V4AlGeC2 (P-6m2, no. 187) was studied in PBEsol, where its bulk modulus K equals 194 GPa.